First-principles data

[r2SCAN+rVV10] W(110), with half a layer of O in threefold hollows (2×1), reaction MoF6 → MoF5* + F*, 1.13 nm² cell: d_TS(Mo–F) of the bond cleaved in the reaction = 2.21 angstrom, lower bound for the imaginary normal-mode frequency of the first-order saddle point = 102 cm-1, zero-point vibrational energy (ZPVE) correction to the transition-state energy vs separated reactants = -0.02 eV
[r2SCAN+rVV10] clean Mo(110), reaction MoF6 → MoF4* + F* + F* (in which further bonds part too), 1.12 nm² of surface per supercell: d_TS(Mo–F) of the bond cleaved in the reaction = 2.06 angstrom, lower bound for the imaginary normal-mode frequency of the first-order saddle point = 53 cm-1